| Formula | Functional | Remark | Thermodynamic threshold (T = 0 K) [eV] |
|---|---|---|---|
| gas-phase dissociative ionization e⁻ + GaH2(OMe) → GaH(OMe)⁺ + H + 2 e⁻ | CCSD(T)//ωB97X-D3(BJ) | not checked against measurements | 10.46 |